C10H14Cl2MnN2O2 (#2) / r2SCAN+rVV10 / largest on-site spin moment (sphere-integrated): 4.24 μ_B
CuMo3O10·H2O (#62) / r2SCAN+U / largest on-site spin moment (sphere-integrated): 0.77 μ_B / avg. spin splitting (VBM − 1 eV to VBM): 0.007 eV / splitting between spin-up and spin-down bands averaged over the bottom 1 eV of empty states: 0.002 eV
C8H10Br2MnN4O2 (C2/c) / r2SCAN+rVV10 / largest on-site spin moment (sphere-integrated): 4.24 μ_B
K2MnCl2F2 (#139) / r2SCAN+U / largest on-site spin moment (sphere-integrated): 4.27 μ_B
CsRhUS3 (#63) / r2SCAN+rVV10 / largest on-site spin moment (sphere-integrated): 1.42 μ_B / energy change from the most favourable altermagnetic order to the most favourable competing order: -0.3 meV per magnetic atom
CaLa2Y4 (R-3m) / r²SCAN / largest on-site spin moment (sphere-integrated): 0.44 μ_B
scheelite gadolinium vanadate / r²SCAN / largest on-site spin moment (sphere-integrated): 6.89 μ_B
LiTl2VCl6 (#12) / r2SCAN+U+rVV10 / largest on-site spin moment (sphere-integrated): 1.73 μ_B
Cu3NiSe4 (#121) / r²SCAN / largest on-site spin moment (sphere-integrated): 0.91 μ_B
Ta2MnPt9 (#123) / r²SCAN / largest on-site spin moment (sphere-integrated): 4.29 μ_B
YRhNpO6 (P-31c) / r2SCAN+U / largest on-site spin moment (sphere-integrated): 1.12 μ_B
FeRh6Pt (#187) / r²SCAN / largest on-site spin moment (sphere-integrated): 3.49 μ_B